Calculated properties

| formula | space group | system | theory | remark | surface energy [J/m²] | observed |
|---|---|---|---|---|---|---|
| Pt₂AgZn intermetallic | P4/mmm | (110) surface, 8.1-Å-thick slab | LDA | doubtful: it includes the strain energy of another functional's geometry | 1.88 | - |
| lead tin telluride PbSnTe₂ | P4/mmm | (110) surface, 12.7-Å-thick slab | LAK | doubtful: it includes the strain energy of another functional's geometry | 0.12 | - |
| W (110) | - | 8.9-Å-thick slab | PBEsol | - | 3.56 | W (Im-3m): mean surface energy = 2.8 J/m² (solid-vapor surface) |
| L12 GaFe₃ (111) | Pm3̄m | 8.3-Å-thick slab | PBE | doubtful: it includes the strain energy of another functional's geometry | 1.83 | - |
| Pd₂GeSi (001) | P2₁ | 16.1-Å-thick slab | PBE | doubtful: the cells may differ in a second way, such as a distortion that only some of them made, so their differences needn't come from the stated change | 0.72 | - |
| Nb₂CrCN₂ (010) | Imm2 | 6.5-Å-thick slab | LDA | doubtful: it includes the strain energy of another functional's geometry | 1.86 | - |
| hafnium molybdenum phosphide HfMoP₂ | Imm2 | (010) surface, 8.6-Å-thick slab | PBEsol | - | 2.57 | - |
| ZrGeO₄ (100) | C2/m | 11.2-Å-thick slab | rigid-ion Morse (force field) | - | 1.17 | - |
| AuCu₃Sn₄ intermetallic | C2/m | (010) surface, 6.3-Å-thick slab | PET-OMat-S (machine-learned potential) | - | 0.74 | - |
| tungsten iron cobalt phosphide WFeCo₂P₂ | Pmn2₁ | (100) surface, 7.2-Å-thick slab | PBEsol | - | 2.64 | - |
| yttrium tantalum oxide YTaO₄ | P2₁ | (100) surface, 10.3-Å-thick slab | SevenNet-0 (machine-learned potential) | - | 0.97 | - |
| HfTiAg intermetallic | I4mm | (100) surface, 7.7-Å-thick slab | PBEsol | - | 2.08 | - |
| Ge2Sc2SeTe4 | Cm | (010) surface, 5.8 Å film | PET-OMat-S (machine-learned potential) | - | 0.10 | - |
| lithium gallium sulfide LiGaS₂ | Pna2₁ | (100) surface, 16.4-Å-thick slab | r2SCAN | doubtful: it includes the strain energy of another functional's geometry | 0.58 | - |
| AlB2-type HfB2 | P6/mmm | (11-20) surface, 9.4 Å film | PBEsol | - | 4.03 | - |
| aluminum indium arsenide Al₅InAs₆ | Cm | (010) surface, 12.2-Å-thick slab | r2SCAN | doubtful: it includes the strain energy of another functional's geometry | 0.85 | - |
| rock-salt AgI (110) | - | 8.5-Å-thick slab | LDA | doubtful: it includes the strain energy of another functional's geometry | 0.46 | - |
| rhombohedral Bi (101̄1) | R3̄m | 11.3-Å-thick slab | LDA | doubtful: it includes the strain energy of another functional's geometry | 0.51 | Bi (phase not stated): mean surface energy = 0.501 J/m² (509 to 518 K) |
| marcasite FeTe₂ (010) | Pnnm | 12.3-Å-thick slab | PBEsol | - | 1.07 | - |
| ilmenite-type NbLiO₃ (101̄1) | - | 8.7-Å-thick slab | PBE | - | 0.64 | - |
| γ-CuBr (110) | - | 15.8-Å-thick slab | PBEsol | - | -0.02 | - |
| GaInPAs (010) | Pm | 10.2-Å-thick slab | PET-OMat-S (machine-learned potential) | - | 0.53 | - |
| AlB2-type ZrB₂ (112̄0) | - | 4.7-Å-thick slab | PBE | doubtful: it includes the strain energy of another functional's geometry | 3.29 | - |
| CuLaSbO (101) | P4/nmm | 7.6-Å-thick slab | PBE+D3(BJ) | doubtful: it includes the strain energy of another functional's geometry | 0.93 | - |